| Compound | Symmetry | Method | Average volume per atom [Å³ per atom] |
|---|---|---|---|
| CsCdNpTe3 | Cmcm | r2SCAN+rVV10 | 38.2 |